Task: estimate the HSE06 result for Si on Sb's site in AgGeSbO5 in C2/c (remark: further charges may be stable).
Answer: (0/1−) charge transition level above the VBM 0.62 eV and (0/1−) charge transition level below the CBM 1.48 eV

Q: What does HSE06 give for a substitutional N impurity at the Se site (N_Se) in In₃AgP₂Se₂ in P4̄m2, No. 115?
A: The (0/1−) charge transition level above the VBM is 0.53 eV and the (0/1−) charge transition level below the CBM is 0.41 eV.

Task: estimate the HSE06 result for interstitial O (Oᵢ) in baryte (barium sulfate).
Answer: (1−/2−) charge transition level above the VBM 4.41 eV and (1−/2−) charge transition level below the CBM 3.71 eV

Q: What does r2SCAN give for the Hf-Hf pair (Hf_Al–Hf_Al) in θ-aluminium oxide in C2/m, No. 12 (remark: the host may rearrange around Hf_Al–Hf_Al(-1); the host may rearrange around Hf_Al–Hf_Al(-2))?
A: The (1−/2−) charge transition level above the VBM is 5.19 eV.

Q: What does HSE06 give for a substitutional Sn impurity at the As site (Sn_As) in CsAsSe₂ in Pbca, No. 61 (remark: further charges may be stable)?
A: The (0/1−) charge transition level above the VBM is 0.72 eV and the (0/1−) charge transition level below the CBM is 1.28 eV.

Task: estimate the r2SCAN result for the S-C pair (S_C–Cᵢ) in 4H-silicon carbide in P6₃mc, No. 186 (remark: S_C–C_i(0) has rearranged away from the named sites; S_C–C_i(-1) has rearranged away from the named sites).
Answer: (0/1−) charge transition level above the VBM 2.51 eV

Task: estimate the r2SCAN with HSE06 band edges result for the O vacancy (V_O) in GaAg₂BO₄ in I4̄, No. 82 (remark: further charges may be stable).
Answer: (2+/0) charge transition level above the VBM 1.31 eV and (2+/0) charge transition level below the CBM 0.76 eV

Q: What does HSE06 give for a substitutional Sr impurity at the K site (Sr_K) in AgK₂Sb in Cmcm, No. 63?
A: The (1+/0) charge transition level above the VBM is 1.64 eV and the (1+/0) charge transition level below the CBM is 0.05 eV.